Calculations on O/Fe(110) (ε = +8%) with RPA (VASP) yield an oxygen adsorption energy (θ = 1/4 ML) of -3.05 eV. Calculations on the Σ9(114) interface in a bicrystal of copper with LDA (SIESTA, on a learned potential's structure, single-ζ) yield a grain boundary specific resistivity of 0.116 fΩ m².